First-principles data

Calculations on the neutral Mn vacancy (V_Mn) (4-fold site) in yttrium manganese oxide (YMn7O12) in Im-3, #204 (40-atom supercell, referenced to the pure elements) with DFT (PBEsol) (remark: not the ground state) yield a formation energy of 1.6 eV.
With PET-OMAD-S (machine-learned potential), we obtain for the neutral N vacancy (V_N) (site 1 of 2) in calcium lanthanum nitride (CaLaN4) in C2, #5 (24-atom supercell, referenced to the pure elements) a formation energy of 0.0 eV.